{"formula": "α-cristobalite SiO2(101) with 4.9 single silanols per nm²", "case": "surface O atom (bonded to H and Si, and to Hf of the adsorbate; level with the adsorbate-free surface's top heavy atom) beside the adsorbed product of the step O-H* + HfCp(NMe2)3 → O-Hf(NMe2)3* + CpH, coverage 0.61 per nm²", "xc": "PBEsol ΔSCF on r2SCAN+rVV10 geometries", "remark": "its lab check passed, but had no case like this; the product may have lower forms", "binding energy Eb of the oxygen 1s level with respect to the vacuum level of the surface without adsorbates (calibrated to one measured line) [eV]": 538.85, "XPS chemical shift of O 1s from the substrate component [eV]": 0.91}